[Zn(C2H3O2)(OH)(H2O)3] in water, trigonal bipyramidal, singlet, ligand bound by 1 carboxyl O; ligand, in any protonation state: acetate; ωB97M-V/SMD//B3LYP-D4 with no outer waters; Wiberg bond index (WBI) for Zn–O(carboxyl): 0.16; WBI of the Zn–O(hydroxide) bond: 0.26; WBI_min(Zn–OH2): 0.08; highest WBI among the Zn–H2O bonds: 0.12